First-principles data

one W adatom on unsupported graphene with a divacancy whose 4 edge carbons are replaced in alternation by N and O by HSE06+rVV10 on r²SCAN+rVV10 geometries (remark: not checked against measurements; assumes that the spin changes freely; leaving the opening costs more; a lower state that displaces an atom of the sheet isn't counted) → through-sheet diffusion barrier from the deepest site 2.67 eV
aqueous conversion of [Ge(HPO4)(OH)4]²⁻ (trigonal bipyramidal, singlet, ligand bound by 1 phosphoryl O, protonated at phosphoryl O) to [Ge(HPO4)(OH)4(H2O)]²⁻ (octahedral, singlet, ligand bound by 1 phosphoryl O, protonated at phosphoryl O), balanced by liquid water; ligand, in any protonation state: phosphate by LC-ωPBE-D3(BJ)/SMD//B3LYP-D4 with no outer waters (remark: not checked against measurements) → change in standard Gibbs free energy at 25 °C 31.8 kJ/mol